Calculated properties

DFT-r2SCAN run on InAl4NSb4 (I-4), at 1 GPa finished: hole effective mass (harmonic mean over directions) = 0.607 m_0, G_VRH = 37.52 GPa, polycrystalline Young's modulus (Hill) = 96.03 GPa, second-order elastic constant C11 = 113.9 GPa, second-order elastic constant C12 = 46.30 GPa